Calculated properties

We ran PBEsol on W (bcc) sigma-5 (210)[001] symmetric tilt boundary containing Al (one solute atom per 0.90 nm²) (remark: the same calculation in r2SCAN missed its lab check) and found that its segregation energy at the most stable site, relative to a substitutional site in bulk W (negative = favorable segregation) is -0.76 eV.